## BaCa₂P₂ in #164
LDA results
cell volume per atom: 29.0 Å^3/atom

## potassium tritelluride (K₂Te₃) in #62, Bi at the Te position (6-fold site), substitution level 1/24
r2SCAN+D3(BJ) results
calculated largest gap near EF: 0.510 eV
calculated occupied-unoccupied gap: 0.510 eV

## Ca₂Rh(111) in #225, film thickness 3.9 Å
HSEsol results
remark: doubtful: it includes the strain energy of another functional's geometry
E_surf: 0.62 J/m²

## BaPdGe₂(112̄0) in #166, film thickness 12.8 Å
vdW-DF3-opt1 results
remark: doubtful: it includes the strain energy of another functional's geometry
E_surf: 0.88 J/m²

## Ca2PtAs2 in C2/m
PBEsol results
E_f: -1.00 eV atom⁻¹

## tetragonal cesium pertechnetate(001), film thickness 13.9 Å
HSE06 results
calculated Eg (direct): 5.278 eV

## Mn4GaC2As in P-6m2, (11-20) surface, 7.3 Å film
PBEsol+DMFT results
largest persistent d-electron local moment in the paramagnet: 2.355 Bohr magnetons
largest instantaneous d-electron local moment: 2.844 Bohr magnetons

## Mg3Pb3P2TeO14 in P321, Si substituting for P, 1 in 4
PBEsol results
remark: doubtful: the moment doesn't fit the electron count, so bands are partly filled on this k-mesh
total spin moment ms of the cell: 0.579 Bohr magnetons
largest local spin magnetic moment μ_spin: 0.057 Bohr magnetons

## MgCdSSe in #26, Bi at the S position, substitution level 1/8
HSE06 results
remark: doubtful
calculated largest gap near EF: 0.978 eV

## TaW4N5 in P-6m2
PBEsol results
DOS within ~0.4 eV of EF: 0.438 states/eV per atom

## Ba₂YSnO₆ in #225, C at the O position, 16.7% C doping
HSE06 results
DOS within ~0.4 eV of EF: 0.282 states/eV per atom

## LaPtBi in P63mc, (11-20) surface, 7.1 Å film
HSE06 results
CBM depth below vacuum: 3.56 eV